According to HSE06-D3(BJ)//r2SCAN+rVV10, the etch step (*O)SiF3 + H2S(g) → *OH + SiF3(SH)(g) (H2S breaking the last Si-O back bond; once the site has reacted with 1 HF) on α-quartz SiO2(0001) surface with 9.7 geminal OH groups per nm² (lateral cell size: 1.44 nm²) (remark: r2SCAN+rVV10 missed its lab check on barriers) has an activation barrier (from the adsorbed state) of 1.94 eV, a transition-state energy (relative to the separated reactants) of 1.49 eV and a reverse barrier (from the adsorbed products) of 1.29 eV.
According to RPBE//r2SCAN+rVV10, the reaction CH2* → CH* + H* (decomposition of an adsorbed fragment; the group's H moves to a surface Si atom that is bonded to its site) bridging neighbouring atoms of two dimers in one row (Si and Si) on Si(001)-(2×1) with no spectator adsorbates around the reaction site (2.36 nm² simulation cell) (remark: r2SCAN+rVV10 missed its lab check on barriers; a state with two lone dangling bonds may have a lower, spin-polarized form) has an activation barrier of 1.85 eV and a reverse barrier of 1.15 eV.